Calculated properties

Within DFT (r2SCAN), an isolated 1.29 nm thick (100) slab of cubic NiAl (Pm-3m) (9 atomic layers, both faces Al-terminated, with 6.1 O atoms/nm² adsorbed in an ordered layer on the top face) (remark: not checked against measurements) is found to have an adsorption energy per O atom (against ½ O2, negative if bound, without zero-point energy) of -3.96 eV.